DFT results

Q: What does PBEsol give for the (110) surface of WSiO4 in #109 (4.3 Å thick film)?
A: The electron affinity is 5.1 eV.

Q: What does PBE give for the (110) surface of thortveitite-type In2Si2O7 (15.7 Å thick film)?
A: The electron affinity is 5.1 eV.

Q: What does PBE give for the (010) surface of HfSiO4 in #65 (6.6 Å thick film)?
A: The electron affinity is 5.1 eV.

Q: What does PBEsol give for a (10-10) film of GaN (about 11 Å thick, with Sc for the outermost Ga)?
A: The electron affinity is 2.2 eV.

Q: What does revPBE+D3(BJ) give for the (111) surface of α-Sn (11.3 Å thick hydrogen-passivated film)?
A: The electron affinity is 4.4 eV.

Q: What does HSE06@PBE give for a 2D slab of SnSSe in #12 (N = 2 layers)?
A: The electron affinity is 5.1 eV.

Task: estimate the LDA result for the (11-20) surface of 15R-ZnS (3.8 Å thick film).
Answer: electron affinity 3.2 eV
Experiment gives ZnS (zincblende, F-43m) an electron affinity of 3.9 eV.

Task: estimate the HSE06 result for the (11-20) surface of AlGaPSb in #156 (6.1 Å thick film).
Answer: electron affinity 4.4 eV

Q: What does HSE06@PBE give for a 2D slab of In2GaSe3 (indium gallium selenide) in #1 (N = 2 layers)?
A: The electron affinity is 4.1 eV.

Q: What does PBE give for the (11-20) surface of TlSbTe2 in #166 (9.0 Å thick film)?
A: The electron affinity is 3.7 eV.

Q: What does r²SCAN+D3(BJ) give for a 2D slab of SiH in #164 (N = 3 layers)?
A: The electron affinity is 3.0 eV.

Task: estimate the PBE+D3(BJ) result for the (10-10) surface of MgZnSe2 in P63mc (10.8 Å film).
Answer: electron affinity 3.9 eV

Task: estimate the r²SCAN+rVV10 result for a 2D slab of ZnWO4 (zinc tungsten oxide) in #15 (N = 2 layers).
Answer: electron affinity 4.2 eV

Q: What does HSEsol give for the (11-20) surface of GeSi5 in #156 (3.9 Å thick hydrogen-passivated film)?
A: The electron affinity is 2.8 eV.

Task: estimate the PBE result for the (11-20) surface of rhombohedral Bi (6.9 Å thick film).
Answer: electron affinity 4.3 eV

Q: What does r²SCAN+rVV10 give for a 2D slab of GeCrTe3 in #148 (1-layer)?
A: The electron affinity is 4.5 eV.

Task: estimate the LDA result for the (010) surface of ordered Hf0.5Zr0.5O2 in #7 (15.1 Å thick film).
Answer: electron affinity 3.7 eV

Task: estimate the PBE result for the (111) surface of diamond-cubic Ge in Fd-3m (19.7 Å film, hydrogen-capped).
Answer: electron affinity 3.8 eV

Q: What does LDA give for the (110) surface of zinc-blende HgSe in F-43m (4.3 Å film)?
A: The electron affinity is 4.5 eV.

Q: What does LAK give for a sheet of Bi2S3?
A: The electron affinity is 5.2 eV.

Task: estimate the SCAN result for the (11-20) surface of AlGa3P3As in #160 (5.8 Å thick film).
Answer: electron affinity 5.0 eV

Q: What does PBE+D3(BJ) give for a 2D slab of BiSbSeTe2 in #160 (N = 3 layers) (remark: doubtful)?
A: The electron affinity is 4.2 eV.

Q: What does PBE give for a (11-20)-oriented film of InN (indium nitride) (with a thickness of about 7 Å)?
A: The electron affinity is 4.8 eV.

Q: What does WC give for the (110) surface of zinc-blende Si0.5Ge0.5 (11.8 Å thick hydrogen-passivated film)?
A: The electron affinity is 3.6 eV.

Task: estimate the r²SCAN+D3(BJ) result for the (11-20) surface of InAlPSb in R3m (6.4 Å film).
Answer: electron affinity 4.6 eV

Q: What does rev-vdW-DF2 give for a 2D slab of Sc2Ge2S5 in #164 (N = 2 layers)?
A: The electron affinity is 5.2 eV.

Q: What does PBEsol+D3(BJ) give for the (11-20) surface of CdHgTe2 in P3m1 (9.2 Å film)?
A: The electron affinity is 4.1 eV.

Q: What does rVV10 give for a 2D slab of HfNBr in #59 (N = 2 layers)?
A: The electron affinity is 4.0 eV.

Task: estimate the PBEsol result for the (111) surface of antifluorite Li2Se in #225 (17.2 Å thick film).
Answer: electron affinity 1.5 eV

Q: What does PBEsol give for the (110) surface of chalcopyrite MgSiN2 in I-42d (14.7 Å film)?
A: The electron affinity is 2.6 eV.

Task: estimate the HSE06@PBE result for a 2D slab of WTeS in #12 (N = 2 layers).
Answer: electron affinity 3.4 eV

Q: What does rVV10 give for the (100) surface of β-GeTe (6.0 Å thick film) (remark: doubtful: the cells may differ in a second way, such as a distortion that only some of them made, so their differences needn't come from the stated change)?
A: The electron affinity is 3.5 eV.
Experimentally, GeTe (R3m) has an electron affinity of 4.2 eV (2e+20 carriers per cm³, from Al-Al2O3-GeTe junction, tunnelling).